Compound, Symmetry, Case, Theory, Result
4H-SiC, P63mc, "interstitial O, 4H polytype, charge +1, spin 1/2, about Cs symmetry", PBEsol on HSE06 geometries, total carbon spin population 0.84 electrons; total oxygen spin population 0.05 electrons; total silicon spin population 0.11 electrons
cubic diamond (carbon), -, "substitutional magnesium (Mg_C), q = -1, S = 1/2, approximately C_3v symmetry", r²SCAN on HSE06 geometries, total carbon spin population 0.94 electrons; total magnesium spin population 0.06 electrons
α-quartz silica, P3221, "carbon substituting for oxygen (C_O), q = -1, S = 1/2, approximately C1 symmetry", HSE06, total carbon spin population 0.80 electrons; total oxygen spin population 0.11 electrons; total silicon spin population 0.09 electrons
β-silicon nitride, -, "defect pair of carbon substituting for nitrogen and carbon substituting for silicon (C_N–C_Si), q = +2, S = 1/2, 3-fold coordinated N site with a mean Si–N distance of 1.73 Å, approximate Cs symmetry", PBEsol on HSE06 geometries, total carbon spin population 0.70 electrons; total nitrogen spin population 0.23 electrons; total silicon spin population 0.07 electrons